Computed values

InGa3AlP5 in R3m, +0.75% biaxial strain in the (0001) plane; GFN1-xTB (tight binding); volume: 23.0 A^3/atom
MgSnO<sub>2</sub> (magnesium tin oxide) in Pmc2<sub>1</sub>; GGA-PBEsol; volume: 16.9 A^3/atom
Fe<sub>4</sub>O<sub>3</sub>F<sub>5</sub> in Amm2, ε_[010] = -2.25%, uniaxial; SevenNet-l3i5 (machine-learned potential); volume: 11.6 A^3/atom
TiWO5 in I4mm; r²SCAN; volume: 17.4 A^3/atom
ordered Cd<sub>0.5</sub>Hg<sub>0.25</sub>Zn<sub>0.25</sub>Se in Cm, (001) in-plane biaxial strain of -2%; GGA-PBE; volume: 27.8 A^3/atom
SrSc<sub>2</sub>Si<sub>2</sub> (strontium scandium silicide) in P4mm; GGA-PBE; volume: 31.8 A^3/atom
ordered Ga<sub>0.5</sub>Al<sub>0.5</sub>P in P-4m2; GGA-PBEsol; volume: 20.3 A^3/atom
Al<sub>2</sub>InPAs<sub>2</sub> in Imm2; GFN1-xTB (tight binding); volume: 22.8 A^3/atom